r2SCAN predicts that Sc₄RhZnGa₂ (space group No. 166) has an a-axis lattice constant of 4.680 Å and a c lattice constant of 22.85 Å.
HSE06 predicts that the (001) face of FeBi₂F₈ (space group No. 12) (8.8 Å thin film) has a magnetization M of 0.4 μB/atom.
PBEsol gives K₃Mg₂ZnAs₃O₁₂ (space group No. 5) an electron band mass of 0.51 m₀.
r2SCAN gives the (10-10) surface of Mg5Bi (space group P-62m) (19.2 Å film) a surface formation energy of 0.7 J m-2.
r2SCAN+D3(BJ) predicts that TiPtSe3Te (space group P3m1) has an a-axis lattice constant of 3.727 Å and a c lattice constant of 11.45 Å.
LDA predicts that the (10-10) surface of CrGe (space group P6/mmm) (14.3 Å film) has a work function φ of 4.7 eV.
AM05 gives W_{Cr} in K₂MgH₄Cr₂O₁₀ (space group No. 2) (sublattice concentration 1/6) a calculated largest gap near EF of 3.021 eV and a calculated electronic gap between occupied and empty levels of 3.021 eV.
SevenNet-0 (machine-learned potential) gives Ta₇Mo (space group No. 139) a volume per atom of 18 Å^3/atom.
PBEsol gives the (001) face of FeCo₂ (space group No. 12) (11.9 Å thin film) a surface formation energy of 3.0 J m-2.
HSE06 predicts that Pt_{Fe} in YFe₂SiP (space group No. 107) (sublattice concentration 1/10) has a DOS near EF (about ±0.4 eV) of 0.303 states/eV per atom.
r2SCAN gives neutral Heᵢ in La₃RhIn₃Sn₂ (space group No. 157) (27 atoms/cell) a DOS near EF (about ±0.4 eV) of 0.422 states/eV per atom.
OFR2 gives a neutral Hf-on-Nb antisite in HfNb2IrO8 (space group Cmmm) (24-atom cell, from the pure elements) (remark: doubtful: it includes the strain energy of another functional's geometry) a defect formation energy of -2.4 eV.
PBEsol predicts that Pd_{Ga} in corundum-type Ga₂O₃ (sublattice concentration 1/16) has a substitution energy of 4.7 eV.
PBEsol gives Sr₃NiAg (space group No. 12) a Debye temperature ΘD from the average sound velocity of 161.2 K.
LDA gives SrCdH₄F₈ (space group No. 22) (remark: doubtful: it includes the strain energy of another functional's geometry) a ΔH_mix relative to SrH₂F₄ (Fddd) and CdH₂F₄ (Fddd) of 2.453 meV/atom.
HSE06 predicts that the (100) face of Mo₅Ag (space group No. 10) (10.7 Å thin film) has a calculated E_gap of 0.0 eV.